Calculated properties

According to PBE+D3(BJ), t-selenium (+1.5% uniaxial deformation along [112̄0]) has an energy relative to the unstrained structure of 0.306 meV/atom and an applied uniaxial stress (σ > 0 for tension) of 0.303 GPa.
According to EAM (force field), NiCuAl [P3m1] (+3.6% biaxial strain parallel to (101̄0)) has an energy relative to the unstrained structure of 11.19 meV/atom and an avg. in-plane stress (+ = tension) of 3.865 GPa.
According to PET-OMAD-S (machine-learned potential), Ge3N4 [P31c] (+1% biaxial strain in the (10-10) plane) has an energy relative to the unstrained structure of 2.425 meV/atom and an avg. in-plane stress (+ = tension) of 3.161 GPa.
At the SevenNet-l3i5 (machine-learned potential) level, PtNiSi₂ [Pmc2₁] (-1.5% biaxial strain parallel to (100)) shows an energy relative to the unstrained structure of 3.662 meV/atom and an avg. in-plane stress (+ = tension) of -2.877 GPa.